Computed values

## Ba4Y3LuO10 (Cm), -1% (010) biaxial strain
DSH+SOC results
computed min. direct gap: 5.525 eV

## ordered AlAs0.2Sb0.8 (Imm2), in the unit cell of Ga5AsSb4
HSE06 results
computed min. direct gap: 1.552 eV

## α-tungsten(VI) chloride, P = 8 GPa
TASK results
computed min. direct gap: 1.809 eV

## Cd2SiS4 (I-42m), under uniaxial strain of +3% in the [100] direction, other dimensions fixed
r2SCANh results
computed min. direct gap: 3.516 eV